Calculated properties

Compound & Symmetry & System & Functional & Remark & Result \\
\hline
B2 rhodium aluminide & Pm$\bar{3}$m, no. 221 & - & PBEsol & - & density of states within about 0.2 eV of the Fermi energy 0.250 states/eV per atom; average Fermi velocity 5.612 10⁵ m/s; Voigt–Reuss–Hill shear modulus 97.64 GPa; isotropic Young's modulus in the Voigt–Reuss–Hill (VRH) scheme 253.5 GPa; elastic tensor component C$_{11}$ 304.7 GPa; elastic tensor component C$_{12}$ 161.6 GPa \\
La2FeScO6 & P4/mmm & - & PBEsol & - & density of states within about 0.2 eV of the Fermi energy 0.391 states/eV per atom; spin polarisation near the Fermi level -78.01 %; largest atomic spin magnetic moment 1.903 μB \\
trigonal NbSiC$_2$ & P3m1, no. 156 & - & r2SCAN & - & density of states within about 0.2 eV of the Fermi energy 0.589 states/eV per atom; average Fermi velocity 2.942 10⁵ m/s \\
trigonal ordered Ge$_{0.5}$Si$_2$Sn$_{0.5}$C$_2$ & P3m1, no. 156 & at 2 GPa & LDA & doubtful & density of states within about 0.2 eV of the Fermi energy 0.194 states/eV per atom \\
rhombohedral AgNiAsCl & R3m, no. 160 & - & WC & - & density of states within about 0.2 eV of the Fermi energy 0.625 states/eV per atom; average Fermi velocity 3.219 10⁵ m/s \\
Ni2AlSb & P4mm & - & MS2 & - & density of states within about 0.2 eV of the Fermi energy 0.381 states/eV per atom; average Fermi velocity 5.219 10⁵ m/s \\
rhombohedral ordered CdSe$_{0.5}$Te$_{0.5}$ & R$\bar{3}$m, no. 166 & +1.2% uniaxial strain along [0001] & PBEsol & - & density of states within about 0.2 eV of the Fermi energy 0.318 states/eV per atom; average Fermi velocity 4.962 10⁵ m/s; ΔE vs. the undeformed cell 0.595 meV per atom; tension-positive uniaxial stress 0.692 GPa \\
monoclinic Al$_4$As$_2$NSb & Pm, no. 6 & - & PBE & - & density of states within about 0.2 eV of the Fermi energy 0.113 states/eV per atom \\
orthorhombic ZrWS$_2$ & Pmm2, no. 25 & - & PBEsol & - & density of states within about 0.2 eV of the Fermi energy 0.548 states/eV per atom; average Fermi velocity 4.643 10⁵ m/s \\
tetragonal Ge$_3$C & P$\bar{4}$m2, no. 115 & - & r2SCAN & - & density of states within about 0.2 eV of the Fermi energy 0.068 states/eV per atom \\
orthorhombic ThMnSe$_3$ & Cmcm, no. 63 & - & PBEsol & not the ground state & density of states within about 0.2 eV of the Fermi energy 0.217 states/eV per atom; spin polarisation near the Fermi level 29.01 %; largest atomic spin magnetic moment 4.013 μB \\
rhombohedral Mn$_3$Co$_2$O$_5$ & R$\bar{3}$m, no. 166 & -2.25% biaxial strain in the (11-20) plane & PBE & - & density of states within about 0.2 eV of the Fermi energy 0.793 states/eV per atom; spin polarisation near the Fermi level -13.97 %; largest atomic spin magnetic moment 4.165 μB; ΔE vs. the undeformed cell 1.555 meV per atom \\
cubic antimony & Pm$\bar{3}$m, no. 221 & at 8 GPa & PBEsol & doubtful & density of states within about 0.2 eV of the Fermi energy 0.426 states/eV per atom \\
SiSn & R3m & - & PBEsol & - & density of states within about 0.2 eV of the Fermi energy 0.179 states/eV per atom \\
trigonal Al$_3$NPSb & P3m1, no. 156 & - & revPBE+D3(BJ) & - & density of states within about 0.2 eV of the Fermi energy 0.251 states/eV per atom \\
ZrNbRe2 & #12 & - & r2SCAN & - & density of states within about 0.2 eV of the Fermi energy 0.524 states/eV per atom; average Fermi velocity 6.321 10⁵ m/s \\